We ran Boltzmann equation in r2SCAN+rVV10 on Ag2Ti2VO6(PO4) [Pna21] and found that its share of the lattice thermal conductivity that is tunnelling between modes in r2SCAN with dispersion forces at 300 K is 77 %, its ratio of the best direction's lattice thermal conductivity to the worst's at 300 K by the Boltzmann equation in r2SCAN is 1.14, its lattice thermal conductivity in its worst direction at 300 K by the Boltzmann equation in r2SCAN is 0.85 W/(m K), its mean width of the phonons, as a share of their frequency, in r2SCAN with dispersion forces at 300 K is 6.9 % and its mean lattice thermal conductivity at 300 K by the Boltzmann equation in r2SCAN is 0.92 W/(m K).

We ran Boltzmann equation in r2SCAN+rVV10 on B8 MgTe and found that its share of the lattice thermal conductivity that is tunnelling between modes in r2SCAN with dispersion forces at 300 K is 5.00 %, its ratio of the best direction's lattice thermal conductivity to the worst's at 300 K by the Boltzmann equation in r2SCAN is 1.49, its lattice thermal conductivity in its worst direction at 300 K by the Boltzmann equation in r2SCAN is 2.52 W/(m K), its mean width of the phonons, as a share of their frequency, in r2SCAN with dispersion forces at 300 K is 4.6 % and its mean lattice thermal conductivity at 300 K by the Boltzmann equation in r2SCAN is 2.93 W/(m K).